Computed values

| Crystal | Symmetry | Theory | Remark | Energy relative to the ordered Pmma structure [meV/atom] |
|---|---|---|---|---|
| Al1 In1 | #43 | WC | doubtful: it includes the strain energy of another functional's geometry | -14.77 |
| Ca3 Sr3 Zn2 | #47 | PET-OMat-S (machine-learned potential) | - | 1.219 |
| Ni1 Si1 Zr2 | #38 | RPA@r²SCAN | - | -70.75 |